First-principles data

Calculations on the gas-phase ion-pair formation e⁻ + Si(OH)(OtBu)2 → Si(OtBu)2⁺ + OH⁻ + e⁻ with r2SCAN-D4//ωB97X-D3(BJ) (remark: not checked against measurements) yield a thermochemical threshold energy at 0 K of 9.57 eV.
Calculations on the dissociation of an isolated Hf(O)H molecule into HfH and O⁻ upon capture of a free electron with B2GP-PLYP-D3(BJ)//ωB97X-D3(BJ) (remark: not checked against measurements) yield a thermochemical threshold energy at 0 K of 6.58 eV.
Calculations on the gas-phase dissociative ionization e⁻ + Si(OH)(OEt) → Si(OH)⁺ + OEt + 2 e⁻ with B2GP-PLYP-D3(BJ)//ωB97X-D3(BJ) (remark: not checked against measurements; a structure keeps a stray imaginary mode) yield a thermochemical threshold energy at 0 K of 11.39 eV.
Calculations on the gas-phase dissociative ionization e⁻ + SnF3(OH) → SnF2(OH) + F⁺ + 2 e⁻ with r2SCAN-D4//ωB97X-D3(BJ) (remark: not checked against measurements) yield a thermochemical threshold energy at 0 K of 22.05 eV.
With CCSD(T)//ωB97X-D3(BJ), we obtain for the gas-phase ion-pair formation e⁻ + CHClBr → CClBr⁺ + H⁻ + e⁻ (remark: not checked against measurements) a thermochemical threshold energy at 0 K of 11.94 eV.
Calculations on the gas-phase EI fragmentation pathway SnCl4(OH2) + e⁻ → SnCl3(OH2) + Cl⁺ + 2e⁻ with ωB97M-V//ωB97X-D3(BJ) (remark: not checked against measurements) yield a thermochemical threshold energy at 0 K of 16.46 eV.
Calculations on the gas-phase dissociative electron attachment e⁻ + In(OMe)3 → In(OMe)2 + OCH3⁻ with CCSD(T)//ωB97X-D3(BJ) (remark: not checked against measurements) yield a thermochemical threshold energy at 0 K of 1.43 eV.
With r2SCAN-D4//ωB97X-D3(BJ), we obtain for the TiO⁺ + F + 2e⁻ channel in electron ionization of gaseous TiOF (remark: not checked against measurements; an electronic state is unsure) a thermochemical threshold energy at 0 K of 12.86 eV.
Calculations on the BI2⁺ + H + 2e⁻ channel in electron ionization of gaseous BHI2 with B2GP-PLYP-D3(BJ)//ωB97X-D3(BJ) (remark: not checked against measurements) yield a thermochemical threshold energy at 0 K of 10.94 eV.
With CCSD(T)//ωB97X-D3(BJ), we obtain for the gas-phase ion-pair formation e⁻ + SnO(OH)2 → SnO(OH)⁺ (rearranged) + OH⁻ + e⁻ (remark: not checked against measurements) a thermochemical threshold energy at 0 K of 10.14 eV.
Calculations on the electron-induced cleavage of a free W(CO)(NO) molecule into neutral W(NO), the CO⁺ fragment ion and 2 outgoing electrons with CCSD(T)//ωB97X-D3(BJ) (remark: not checked against measurements; some of this molecule's thresholds have a large triples correction; spin-contaminated; a ground state's spin is unsure) yield a thermochemical threshold energy at 0 K of 15.64 eV.
Calculations on the gas-phase dissociative electron attachment e⁻ + P(tBu) → P + tBu⁻ with PBE0-D3(BJ)//ωB97X-D3(BJ) (remark: not checked against measurements) yield a thermochemical threshold energy at 0 K of 2.64 eV.